Calculated properties

We ran B3LYP-D4/C-PCM with 12 explicit outer waters on aqueous [Ce(C2H3O3)(H2O)7]²⁺ (dodecahedral, doublet, ligand bound by 1 carboxyl O, protonated at alcohol O; ligand, in any protonation state: glycolate) and found that its mean bond length from Ce to the ligand's carboxyl O is 2.442 Å, its mean bond length from Ce to water is 2.583 Å, its number of hydrogen bonds donated to the outer waters is 10 and its number of hydrogen bonds accepted from the outer waters is 3.